We ran r2SCAN meta-GGA on an O atom (bonded to 3 Ga; 3.35 Å from the defect) at interstitial H (charge +1; as a hydroxyl; nearest metals Zn at 2.5 Å, In at 2.6 Å, Ga at 2.9 Å, Zn at 2.9 Å and Zn at 3.1 Å) in InGaZnO4 quenched into the amorphous state at 3 K ps⁻¹ (remark: such values missed their lab check; a learned potential made the glass; includes a lasting rearrangement of the glass) and found that its ¹⁷O quadrupolar coupling constant C_Q is 6.23 MHz and its η (EFG) is 0.45.